{"compound": "Mn₄N₃", "space_group": "P4/mmm, no. 123", "method": "r²SCAN", "E_form [eV per atom]": -0.57}
{"compound": "In₇V₈WO₃₂", "space_group": "C2/m, no. 12", "method": "HSEsol", "E_form [eV per atom]": -2.15}
{"compound": "K₄Sn₂Si₃O₁₂", "space_group": "R-3c, no. 167", "method": "r²SCAN", "E_form [eV per atom]": -2.43}
{"compound": "WFeB", "space_group": "Pnma, no. 62", "method": "r²SCAN", "E_form [eV per atom]": -0.31}
{"compound": "Fe₃Co₄", "space_group": "I4/mmm, no. 139", "method": "r²SCAN", "E_form [eV per atom]": -0.19}
{"compound": "Sc₂TeS₂", "space_group": "Immm, no. 71", "method": "HSE06", "E_form [eV per atom]": -1.89}
{"compound": "monoclinic RbTaO₃", "method": "r²SCAN", "E_form [eV per atom]": -2.86}
{"compound": "LaSnO", "space_group": "P4/nmm, no. 129", "method": "r2SCAN+rVV10", "E_form [eV per atom]": -2.35}
{"compound": "Cd₃Zn₈BeTe₁₂", "space_group": "P1, no. 1", "method": "HSEsol", "E_form [eV per atom]": -0.55}
{"compound": "ScPd₇As₂", "space_group": "I4/mmm, no. 139", "method": "r²SCAN", "E_form [eV per atom]": -0.60}
{"compound": "zircon-type GdCrO₄", "method": "r2SCAN+U", "E_form [eV per atom]": -2.75}
{"compound": "bct Sn", "space_group": "I4/mmm, no. 139", "method": "r²SCAN", "E_form [eV per atom]": 0.23, "experiment": "formation enthalpy -0.5 kcal/mol (II)"}